At the rev-vdW-DF2 level, MnVS$_3$ [C2/m, no. 12] shows an energy of formation of -0.7 eV per atom. According to PBE, ZnHgAsBr [P3m1] has an energy of formation of -0.3 eV per atom. According to PBE, CdRuAs$_2$ [R3m, no. 160] (remark: doubtful: it includes the strain energy of another functional's geometry) has an energy of formation of 0.2 eV per atom. According to PBE, Co$_2$SiGe [Pmc2$_1$, no. 26] has an energy of formation of -0.3 eV per atom.